1. magnesium at the [11̄0] tilt Σ11 (113) symmetric coincidence-site-lattice grain boundary in FCC Ir, one solute atom per 0.86 nm²: RPBE (remark: only its sign in r2SCAN was checked against measurements) free-surface minus interface segregation energy per solute atom (Rice-Wang, negative = embrittling), with the most stable site on either fracture surface -0.94 eV
2. the reaction CH3OH* → CH3O* + H* on Co(0001): harmonic transition-state theory on r²SCAN+rVV10//rev-vdW-DF2 (remark: the same calculation in rev-vdW-DF2 missed its lab check on barriers) log10 k_fwd (s⁻¹) at 200 °C 6.5, log10 k_fwd (s⁻¹) at 300 °C 7.6, log10 k_fwd (s⁻¹) at 400 °C 8.4, base-10 logarithm of the per-site reverse rate constant in s⁻¹ at 300 °C and unit coverages -1.4, log10 of the fraction of gas-phase collisions with the surface that lead to reaction at 300 °C -2.6
3. hydrogenated amorphous silicon carbonitride (SiCN:H) with 39% H (modelled as Si36N22C28H54), reaction Si-C + HCl → Si-Cl + H-C of one molecule with one Si-C bond, at one 1.92 Å bond picked for a low transition state, with the attacked Si bonded to 2 N and 2 C, and the leaving C to 1 H and 3 Si at angles of 93°, 102° and 146° to the bond: rev-vdW-DF2 on r²SCAN+rVV10 geometries (remark: the same calculation in r2SCAN+rVV10 missed its lab check on reaction energies; the glass is a bond-switching model) ΔE_r with respect to the isolated gas molecule and the empty glass host (exothermic if < 0) -0.88 eV
4. amorphous In-Ga-Zn-O (In:Ga:Zn = 5:1:3), 96 O atoms, defect-free, quenched sample 3: r²SCAN (remark: not checked against measurements; a learned potential made the glass) mean initial-state O 1s core-level shift (CLS) of the 3 sites with 1 Ga and 2 Zn nearest neighbours, relative to the mean binding energy of all O sites -0.21 eV, mean initial-state O 1s core-level shift (CLS) of the 7 sites with 2 In and 1 Ga nearest neighbours, relative to the mean binding energy of all O sites -0.10 eV, average initial-state O 1s binding energy shift of the 9 atoms coordinated by 2 In, 1 Ga and 1 Zn relative to the overall O average 0.13 eV, mean initial-state O 1s core-level shift (CLS) of the 4 sites with 2 In and 1 Zn nearest neighbours, relative to the mean binding energy of all O sites -0.20 eV, mean initial-state O 1s core-level shift (CLS) of the 14 sites with 2 In and 2 Zn nearest neighbours, relative to the mean binding energy of all O sites 0.08 eV, mean O 1s core-level binding-energy shift in the initial-state approximation for the 9 sites bonded to 3 In, with respect to the mean of all O sites -0.37 eV
5. monoclinic indium gallium zinc oxide InGaZnO₄ (#10), Zn_In, Ga and Zn ordered in rows, charge +1, spin 1, on the In site with 6 O at a mean 2.19 Å, about Cs symmetry, nucleus: Zn with 6 O at 2.05 to 2.24 Å, part of the defect, 2.09 Å from the atom with the most spin: r²SCAN on HSE06 geometries (remark: the isotropic part lacks core polarization) isotropic part of the zinc-67 hyperfine coupling -33.8 MHz, ⁶⁷Zn anisotropic hyperfine constant b (A∥ = a + 2b) -5.05 MHz
6. (1̄11)-oriented monoclinic HfO₂ after surface hydroxylation (2.3 × 10¹⁴ terminal and 2.3 × 10¹⁴ bridging OH groups/cm²), N atom (in C3H9HfNO; bonded to 2 C and Hf) of the adsorbed product of the step (O)2Hf(NEtMe)2* + H2O → (O)2Hf(NEtMe)(OH)* + HNEtMe (earlier: Hf(NEtMe)4 binds at O-H and loses NEtMe as HNEtMe, then the grafted group loses NEtMe as HNEtMe to another O-H), coverage 0.76 per nm²: PBEsol ΔSCF on r²SCAN+rVV10 geometries (remark: not checked against measurements; the product may have lower forms) binding-energy offset of the N 1s photoemission line from that of N bonded to one Hf and 2 C in Hf(NMeEt)4 gas -0.11 eV
7. glassy CaMgSi₂O₆, reaction Mg-O + H2O → Mg-OH + H-O of one molecule with one Mg-O bond, at one 2.02 Å bond picked for a low transition state and for a low product, with the attacked Mg bonded to 5 O, and the leaving O to 1 Si, 1 Mg and 1 Ca at angles of 88° and 118° to the bond: r²SCAN+rVV10 (remark: this method missed its lab check on reaction energies; a learned potential made the glass; other bonds change too; the search is unsure in glasses with a metal; the attacked bond doesn't fully break; includes a lasting rearrangement of the glass) ΔE_r with respect to the isolated gas molecule and the empty glass host (exothermic if < 0) -1.21 eV
8. monoclinic ZrO2 (P21/c), Al on Zr's site next to a vacancy of O, charge +1, on the O site with 3 Zr at 2.05 to 2.16 Å, atom: Zr with 6 O at 2.04 to 2.22 Å, 2.3 Å from the defect: PBEsol ΔSCF on r²SCAN geometries (remark: such values missed their lab check, which had only other elements) Zr 3d core-electron binding energy shift (ΔCEBE) relative to the pristine lattice 0.32 eV
9. a-SiC:H with 42 at.% H (modeled as Si₄₀C₄₄H₆₀), one Xe atom, at one cell's bottleneck, centred 1.04 Å from the nearest atom of the undisturbed glass, closest contact Xe to H 2.36 Å: r²SCAN on r²SCAN+rVV10 geometries (remark: not checked against measurements; the glass is a bond-switching model; the top is approximate, as no saddle converged) permeation barrier (highest point on the lowest-barrier path through the glass, relative to the free gas) 4.77 eV, percolation barrier for diffusion through the glass, measured from the deepest site 3.66 eV
10. β-Si₃N₄(0001) with mixed OH/NH termination (6.0 and 6.0 groups per nm², respectively), acetic acid adsorbed, 1.50 nm² cell: HSE06-D3(BJ)//r²SCAN+rVV10 (remark: not checked against measurements; the slab has a lower form) molecular ΔE_ads (negative for binding) -0.78 eV
11. gaseous tBuI, name: tert-butyl iodide: B2GP-PLYP-D3(BJ)//ωB97X-D3(BJ) (remark: not checked against measurements) adiabatic electron affinity for forming the anion as weakly bound fragments 0.85 eV, vertical detachment energy (VDE) of the anion as a loosely bound fragment complex 3.11 eV
12. amorphous In-Ga-Zn-O (In:Ga:Zn = 2:1:1), O atom (bonded to 3 In and 1 Zn; 3.08 Å from the defect) at an O vacancy holding one H (charge +1; as H on metal; the missing O was bonded to 3 In and 1 Zn; nearest metals In at 1.9 Å, In at 2.5 Å, Zn at 2.6 Å, In at 2.7 Å and In at 3.3 Å): LAK on r²SCAN geometries (remark: such values missed their lab check; a learned potential made the glass; includes a lasting rearrangement of the glass) ¹⁷O quadrupole coupling constant (C_Q) 2.65 MHz
13. the gas-phase protolysis SiH3N(CH3)2 + CH3OH → SiH2(N(CH3)2)(OCH3) + H2: transition-state theory with Eckart tunneling on ωB97M-V//ωB97X-D3(BJ) (remark: this method missed its lab check on rates) log10 per-collision reaction probability (HPL, 100 °C) -20.8, log10 per-collision reaction probability (HPL, 200 °C) -17.7, log10 per-collision reaction probability (HPL, 300 °C) -15.7, log10 per-collision reaction probability (HPL, 400 °C) -14.2
14. CuAl2 (I4/mcm), C-O pair (interstitial C and interstitial O), θ phase structure, 96-site supercell, 4.82 Å apart, sharing no host neighbours, C beside 4 Al, O beside 4 Al: PBEsol on rescaled r²SCAN geometries (remark: not checked against measurements; may not be converged with the k-mesh) pair binding energy (positive when binding is favorable) 0.013 eV
15. c-[C(C(C)(CH₃))CHCC(C)CHCH]* + O* → c-[C(C(C)(CH₂))CHCC(C)CHCH]* + OH* on Ru(101̄1): RPBE//rev-vdW-DF2 activation barrier with respect to the separately adsorbed reactants 1.77 eV
16. amorphous SiO2 with 4.1 OH per nm², reaction O-H* + MoO2Cl2 → O-MoO2Cl* + HCl at a full inhibitor layer of butyl(dimethylamino)dimethylsilane (bound by SiMe2(nBu)(NMe2) + H* → SiC6H15* + C2H7N; 2.1 per nm²), less one molecule per cell,, 1.45 nm² cell, gas at 10 Pa: transition-state theory on HSE06-D3(BJ)//r²SCAN+rVV10 (remark: not checked against measurements; one patch of a glass that a learned potential made; the slab has a lower form; with estimated vibrations) log10 of the net turnover frequency in s⁻¹ at 250 °C, neglecting competing reactions -0.6, log10 of the net turnover frequency in s⁻¹ at 400 °C, neglecting competing reactions -0.7, log10 of the net turnover frequency in s⁻¹ at 550 °C, neglecting competing reactions -0.7
17. interstitial H in a stack of orthorhombic Hf0.5Zr0.5O2 between TiN(111) electrodes, 2.6 Å inside the electrode from interface 1, 6.3×10¹³ per cm²: HSE06 (remark: one site in one model; the oxide holds a little charge at the Fermi level; run without spin; only its sign was checked against measurements) change in n-type Schottky barrier height, ΔSBH_n (positive with rising EWF) 0.00 eV
18. tetragonal tungsten nitride W₂N (#141), Al randomly substituted for W, 6.2 per 100 lattice sites, or 9% of the W sites: PBEsol typical Al–Al nearest-neighbor distance 3.28 Å, typical d_NN(Al→N) 2.01 Å, typical d_NN(Al→W) 2.68 Å, typical N–N nearest-neighbor distance 2.82 Å, typical d_NN(N→W) 2.09 Å, typical W–W nearest-neighbor distance 2.70 Å
19. H-covered Si(001)-2×1, reaction SiHCl3(g) + H* → SiHCl2* + HCl(g) (exchange with a surface group; the two bonds swap partners) at a surface Ge atom next to Si, 2.36 nm² cell: ωB97M-V//r²SCAN+rVV10 with a CCSD(T) cluster correction (remark: not checked against measurements) adsorption energy prior to reaction, negative for binding -0.33 eV, reaction energy after desorption of the gaseous product, relative to the separated reactants 0.36 eV, reaction energy ΔE, separated reactants → adsorbed products (before desorption) 0.19 eV, desorption energy E_des (gaseous product) 0.16 eV
20. gas-phase dissociative electron attachment e⁻ + WF5(OtBu) → WF5 + OtBu⁻: ωB97M-V//ωB97X-D3(BJ) (remark: not checked against measurements) thermochemical threshold at 0 K 2.18 eV
21. freestanding Hf₀.₅Zr₀.₅O₂ membrane with (110) faces and 2 cation layers, derived from the tetragonal P42/nmc polymorph, indexed on a 3.6 × 3.6 × 5.2 Å cell, Hf and Zr in alternate planes, with 2 H2O taken up on each face per 26 Å² cell: HSE06 on r²SCAN+rVV10 geometries (remark: not checked against measurements) total energy referenced to the bulk monoclinic (P21/c) crystal and isolated H₂O molecules at T = 0 K 24.2 meV per cation, parent-crystal ΔE vs. bulk monoclinic (P21/c) 124.8 meV per cation
22. gas-phase dissociative ionization e⁻ + Cu(nacnac)(CO) → Cu(CO) + nacnac⁺ (rearranged) + 2 e⁻, nacnac: N,N'-dimethyl-2,4-pentanediiminato: PBE0-D3(BJ)//ωB97X-D3(BJ) (remark: not checked against measurements) thermochemical threshold at 0 K 8.64 eV
23. gaseous Au(PH3)⁺, singlet, cation of: (phosphine)gold: ωB97X-D3(BJ) zero-point vibrational energy (ZPVE) 0.768 eV, lowest harmonic frequency 356 cm-1, highest harmonic frequency 2573 cm-1
24. the (20-21) twin boundary in WC-type TaN: r²SCAN (remark: a lower structure may exist) nearest-neighbor N-N distance (shortest) 2.75 Å, minimum N–Ta separation 2.06 Å, nearest-neighbor Ta-Ta distance (shortest) 2.88 Å